DFT results

Formula; Space group; Functional; Remark; Ratio of bulk modulus to shear modulus; Longitudinal sound velocity [km/s]; Transverse elastic wave velocity vt [km/s]; Mean sound velocity vm [km/s]; Debye temperature TD [K]; Minimal lattice thermal conductivity (k_min) [W/m-K]
V4FeRu; P4/mmm; DFT (r2SCAN); metallic, and in good metals electrons carry most of the heat; 1.86; 6.38; 3.57; 3.97; 503; 1.4
lanthanum magnesium zinc sulfide La2MgZnS5; Cmc21, #36; DFT (r2SCAN); -; 1.90; 5.36; 2.98; 3.31; 355; 0.81
intermetallic Pd3Bi4; C2/m, #12; DFT (r2SCAN); metallic, and in good metals electrons carry most of the heat; 3.86; 3.14; 1.38; 1.55; 161; 0.40
intermetallic Sc6PdCu5; Cmmm, #65; DFT (r2SCAN); metallic, and in good metals electrons carry most of the heat; 2.33; 5.29; 2.76; 3.09; 357; 0.91